DFT results

Ru3CuAl2 in P-3m1, (11-20) surface, 6.3 Å film; DFT-HSE06 (remark: doubtful: it includes the strain energy of another functional's geometry); γ_surf: 2.34 J/m^2
MgIr4 in I4/m, (110) surface, 12.9 Å film; DFT-HSE06 (remark: doubtful: it includes the strain energy of another functional's geometry); γ_surf: 3.31 J/m^2
YZrN2 (11-20) surface in R-3m, 13.2 Å thick film; DFT (LDA) (remark: doubtful: it includes the strain energy of another functional's geometry); γ_surf: 2.89 J/m^2
Na2PdH6 (111) surface in Fm-3m, 4.2 Å thick film; HSE12s (remark: doubtful: it includes the strain energy of another functional's geometry); γ_surf: 0.17 J/m^2
Fe8N in I4/mmm, (101) surface, 12.4 Å film; DFT-r2SCAN; γ_surf: 2.53 J/m^2
antimony oxysulfide (Sb2OS2) in Cmc2_1, (110)-oriented surface, 7.4 Å thick film; DFT-r2SCAN (remark: doubtful: it includes the strain energy of another functional's geometry); γ_surf: 0.05 J/m^2
Sc4InC2S (11-20) surface in P-6m2, 8.4 Å thick film; DFT-HSE06 (remark: doubtful: it includes the strain energy of another functional's geometry); γ_surf: 1.65 J/m^2
IrTe5 (010) surface in C2/m, 8.1 Å thick film; PET-OMat-S (machine-learned potential); γ_surf: 0.49 J/m^2
TiVO4 (100) surface in I4_1md, 9.7 Å thick film; DFT-HSE06 (remark: doubtful: it includes the strain energy of another functional's geometry); γ_surf: 0.45 J/m^2
CaVGe3 (10-10) surface in P6_3/mmc, 10.6 Å thick film; HISS (remark: doubtful: it includes the strain energy of another functional's geometry); γ_surf: 0.92 J/m^2
MgSc2Co (110) surface in P4/mmm, 6.6 Å thick film; DFT-r2SCAN (remark: doubtful: it includes the strain energy of another functional's geometry); γ_surf: 1.33 J/m^2
Ba2AuSe (001) surface in Pmmn, 9.4 Å thick film; HSEsol (remark: doubtful: it includes the strain energy of another functional's geometry); γ_surf: 0.57 J/m^2
Co3Cu5 in R-3m, (11-20) surface, 6.2 Å film; DFT-r2SCAN; γ_surf: 2.07 J/m^2
BaSrGe3 (001) surface in Cmcm, 6.3 Å thick film; r²SCAN+SOC (remark: doubtful: it includes the strain energy of another functional's geometry); γ_surf: 0.58 J/m^2
YNi2Al2 in I4/mmm, (100) surface, 5.9 Å film; DFT-PBEsol; γ_surf: 1.69 J/m^2
La3Zn2Ga (100) surface in Cmmm, 7.8 Å thick film; PET-OMAD-S (machine-learned potential); γ_surf: 0.73 J/m^2
Cs2CdGeTe4 in I-42m, (100) surface, 9.0 Å film; DFT-PBEsol; γ_surf: 0.18 J/m^2
V4Pd5 (001) surface in I4/mmm, 3.7 Å thick film; DFT-r2SCAN; γ_surf: 1.94 J/m^2
BaPt4Si4 (100) surface in I4/m, 12.7 Å thick film; DFT-HSE06 (remark: doubtful: it includes the strain energy of another functional's geometry); γ_surf: 1.31 J/m^2
Sc3Mo4 in I4/mmm, (100) surface, 7.9 Å film; DFT-PBEsol; γ_surf: 2.32 J/m^2
Bi3Se3O (0001) surface in P6_3/m, 6.0 Å thick film; r²SCAN+rVV10; γ_surf: 0.35 J/m^2
RuNi4Ga5 (110) surface in P4/mmm, 6.2 Å thick film; r²SCAN+rVV10; γ_surf: 1.58 J/m^2
MgPd2Ga in Fm-3m, (110) surface, 6.5 Å film; BLYP (remark: doubtful: it includes the strain energy of another functional's geometry); γ_surf: 0.61 J/m^2
AuIn8 in I4/mmm, (110) surface, 13.9 Å film; PET-MAD-S 1.6 (machine-learned potential); γ_surf: 0.32 J/m^2